optB88-vdW//r²SCAN+rVV10 gives the reaction Mo(CO)6 → Mo(CO)5* + CO at a full inhibitor layer of 1,3-dimethylimidazol-2-ylidene (bound by IMe + H* → C5H9N2*; 0.7 per nm²) on a-SiO2 slab with 4.1 surface OH per nm² (1.45 nm² cell) (remark: not checked against measurements; one patch of a glass that a learned potential made; the slab has a lower form) a reaction energy (from the separated reactants to the adsorbed products) of -0.45 eV and a reaction energy (from the separated reactants to the separated products) of -0.17 eV.
r²SCAN+rVV10 gives the reaction [C4H9S]* + MoCp2H2 → H* + [C4H9S]MoH(C5H5)2 (MoCp2H2 = bis(cyclopentadienyl)dihydridomolybdenum) at a full inhibitor layer of butanethiol (bound by BuSH → C4H9S* + ½ H2; 5.9 per nm²) on bare (110) face of molybdenum (1.54 nm² cell) (remark: not checked against measurements; other bonds change too) a reaction energy (from the separated reactants to the adsorbed products) of 3.68 eV and a reaction energy (from the separated reactants to the separated products) of 2.07 eV.